- bare, unpassivated amorphous InGaZnO4, F atom (in CF; bonded to C) of reacted CF2 (split into CF (on Ga and O) and F (on Ga and Zn)), adsorbed at a surface density of 0.86 × 10¹⁴ per cm²: PBEsol ΔSCF on r2SCAN+rVV10 geometries (remark: not checked against measurements; one small patch, and a learned potential made the glass; other products may be lower; less sure, as electrons probably drifted into a level that the hole pulls down) F 1s core-level shift (CLS) from the line of F bound to C in gas-phase CF2 -1.52 eV